rev-vdW-DF2 gives the surface-bound N atom on the Si-terminated NiSi$_2$(111) slab (3 N* per cell, areal density 5.9 nm⁻², weakest-binding N at its minimum-energy site, other N* staying adsorbed) (remark: the layer reconstructs the surface, and other reconstructions may be lower) a lowest of the three N normal-mode frequencies in a rigid host of 352 cm^-1, a N vibrational frequency (second highest of three modes, frozen lattice) of 464 cm^-1 and a highest of three vibrational eigenfrequencies with only the N atom free to move of 780 cm^-1. rev-vdW-DF2 gives the transition state for diffusion of N into the Al-terminated γ-TiAl(110) surface (indices of the four-atom cell, 1.5 N atoms/nm², between its most stable site up to 2.15 Å deep and that 2.15 to 5 Å deep) a frequency ν of the softer of the two N vibrations perpendicular to the diffusion path, host held fixed of 409 cm^-1 and a ν$_⊥$(N) (higher of two modes perpendicular to the path, fixed host) of 647 cm^-1. r²SCAN gives an added nitrogen atom in amorphous Mo$_2$C (one cell, most favorable site, Mo–2.11/2.12/2.16/2.20/2.26/2.35 Å) (remark: a most stable site has a host atom moved to another place, and a lower one may have been missed; a learned potential made the glass) a lowest of the three normal-mode frequencies of nitrogen in a rigid host of 380 cm^-1, a second-highest of the three vibrational frequencies of N in the frozen host of 464 cm^-1 and a vibration frequency of the stiffest of the three nitrogen modes in a static host of 608 cm^-1. rev-vdW-DF2 gives subsurface interstitial N under the stepped Rh(211) surface (the most weakly bound atom of an adsorbed layer of 9.9 N atoms/nm² (7 per cell), with the others left on the surface, most stable site 2.15 to 4.3 Å deep) (remark: metastable, as a structure with another adatom moved lies lower) a lowest of the three N normal-mode frequencies in a rigid host of 599 cm^-1, a N vibrational frequency (second highest of three modes, frozen lattice) of 602 cm^-1 and a highest of three vibrational eigenfrequencies with only the N atom free to move of 694 cm^-1.